DFT results

[PBE] orthorhombic Pb₂SbNbO₆ (No. 38), +2.4% biaxial strain parallel to (001), zero out-of-plane strain (remark: doubtful): hole effective mass (harmonic mean over directions) = 1.029 m_e
[RPBE] TaSbO5 (Amm2): hole effective mass (harmonic mean over directions) = 2.010 m_e
[PBE] orthorhombic ordered Hf₀.₂₅Zr₀.₇₅O₂ (No. 38), at a pressure of 15 GPa: hole effective mass (harmonic mean over directions) = 1.091 m_e
[r2SCAN] GeBi2Sb2S7 (P3m1): hole effective mass (harmonic mean over directions) = 0.361 m_e
[PBE] YLuSi2O7 (C2), -2.25% biaxial strain in the (001) plane, other dimensions held: hole effective mass (harmonic mean over directions) = 2.671 m_e, energy difference ΔE with respect to the unstrained lattice = 14.98 meV per atom, average in-plane stress (σxx + σyy)/2 (tensile > 0) = -8.168 GPa
[PBE] Sc6GaAlN8 (P3m1): hole effective mass (harmonic mean over directions) = 0.374 m_e
[PBEsol] CsNaSn2Cl6 (P4/mmm): hole effective mass (harmonic mean over directions) = 0.062 m_e
[PBE] monoclinic Pb₂ZrSnSe₆ (No. 8), shear strain of +1.5% between the [100] and [010] directions: hole effective mass (harmonic mean over directions) = 1.071 m_e
[PBEsol] KGaSe2 (I-42d): hole effective mass (harmonic mean over directions) = 0.524 m_e, C11 = 63.28 GPa, C12 = 23.36 GPa, C13 = 18.70 GPa, C33 = 22.26 GPa
[PBE] orthorhombic AlBN₂ (No. 26), +3% uniaxial deformation along [100] (remark: doubtful): hole effective mass (harmonic mean over directions) = 1.104 m_e
[PBE+D3(BJ)] 2H-SnS₂ (No. 164), (0001)-plane biaxial strain: +1.6%: hole effective mass (harmonic mean over directions) = 0.435 m_e, energy difference ΔE with respect to the unstrained lattice = 5.030 meV per atom, average in-plane stress (σxx + σyy)/2 (tensile > 0) = 2.183 GPa
[PBE+D3(BJ)] trigonal ordered Ga₀.₅Al₀.₅As (No. 156), at a pressure of 2 GPa: hole effective mass (harmonic mean over directions) = 0.189 m_e
[r2SCAN+D3(BJ)] monoclinic ordered WS₁.₂Se₀.₈ (No. 8), -2.4% biaxial strain parallel to (001), zero out-of-plane strain: hole effective mass (harmonic mean over directions) = 0.722 m_e, energy difference ΔE with respect to the unstrained lattice = 13.31 meV per atom, average in-plane stress (σxx + σyy)/2 (tensile > 0) = -4.867 GPa
[LDA] Pb2GeSiO8 (P3): hole effective mass (harmonic mean over directions) = 4.229 m_e
[r2SCAN] InZnSiN3 (Cc), +2.4% biaxial strain in the (001) plane (remark: doubtful): hole effective mass (harmonic mean over directions) = 0.908 m_e
[LDA] hexagonal ordered AlSe₀.₅S₀.₅ (No. 187), (0001)-plane biaxial strain: +1.5%: hole effective mass (harmonic mean over directions) = 0.462 m_e
[GFN1-xTB (tight binding)] orthorhombic ordered Mo₀.₂₅W₀.₇₅S₂ (No. 44), (001)-plane biaxial strain: +1.6%: hole effective mass (harmonic mean over directions) = 0.818 m_e, energy difference ΔE with respect to the unstrained lattice = 3.696 meV per atom, average in-plane stress (σxx + σyy)/2 (tensile > 0) = 2.057 GPa
[r2SCAN] orthorhombic BaPbTi₂O₆ (No. 38) (remark: doubtful): hole effective mass (harmonic mean over directions) = 1.276 m_e
[PBEsol] orthorhombic KY₂CuS₄ (No. 63), +1% biaxial strain parallel to (001), zero out-of-plane strain: hole effective mass (harmonic mean over directions) = 0.648 m_e, energy difference ΔE with respect to the unstrained lattice = 1.872 meV per atom, average in-plane stress (σxx + σyy)/2 (tensile > 0) = 1.337 GPa
[PBE] Si7Ge4Sn3 (Cm) (remark: doubtful: the gap is so narrow that the bands may be inverted): hole effective mass (harmonic mean over directions) = 0.090 m_e
[r2SCAN] tetragonal ordered Sr₀.₅Ca₀.₅Te (No. 123): hole effective mass (harmonic mean over directions) = 0.365 m_e, arithmetic mean of the Voigt and Reuss shear moduli = 24.07 GPa, VRH-averaged elastic modulus E = 59.40 GPa, C11 = 67.56 GPa, C12 = 31.31 GPa
[r2SCAN] orthorhombic ordered Mg₀.₅Zn₀.₅O (No. 59): hole effective mass (harmonic mean over directions) = 1.345 m_e
[PBEsol] calcite-type GaBO₃, -0.5% uniaxial deformation along [11̄00] (remark: doubtful): hole effective mass (harmonic mean over directions) = 1.377 m_e
[r2SCAN+rVV10] tetragonal SrSnBr₄ (No. 129), at a pressure of 4 GPa: hole effective mass (harmonic mean over directions) = 0.826 m_e
[optB88-vdW] monoclinic TaVO₅ (No. 11), shear strain of +3.6% between the [100] and [010] directions (remark: doubtful: the cells may differ in a second way, such as a distortion that only some of them made, so their differences needn't come from the stated change): hole effective mass (harmonic mean over directions) = 2.531 m_e
[LDA] tetragonal rutile SnO₂, (001)-plane biaxial strain: +1%: hole effective mass (harmonic mean over directions) = 1.440 m_e, energy difference ΔE with respect to the unstrained lattice = 2.103 meV per atom, average in-plane stress (σxx + σyy)/2 (tensile > 0) = 2.715 GPa
[LDA] rock-salt RbBr (Fm-3m), at 1 GPa: hole effective mass (harmonic mean over directions) = 1.193 m_e
[vdW-DF-cx] monoclinic ordered Sc₀.₅Al₀.₅N (No. 12), +1.6% biaxial strain parallel to (010), zero out-of-plane strain: hole effective mass (harmonic mean over directions) = 0.419 m_e
[PBE] monoclinic In₂GaAlN₄ (No. 8): hole effective mass (harmonic mean over directions) = 0.290 m_e
[r2SCAN+rVV10] ZnPb3O4 (P4mm), +1% uniaxial strain along [100]: hole effective mass (harmonic mean over directions) = 1.539 m_e, energy difference ΔE with respect to the unstrained lattice = 0.105 meV per atom, applied uniaxial stress (σ > 0 for tension) = 0.148 GPa
[PBE] triclinic CuMnO₂ (No. 2), +3% strain along the [001] axis, no transverse cell relaxation (remark: doubtful): hole effective mass (harmonic mean over directions) = 2.191 m_e
[r2SCAN] orthorhombic Ba₃SrZr₂O₈ (No. 38) (remark: doubtful): hole effective mass (harmonic mean over directions) = 1.979 m_e